Formula, Symmetry, Functional, Remark, Alloy formation enthalpy from the P4/mmm parent compounds BaSrZr2O6 and BaCaZr2O6 [meV atom⁻¹]
Ba2SrCaZr4O12, I4/mmm, r²SCAN, doubtful: the cell and its end members may not have kept one structure, 0.414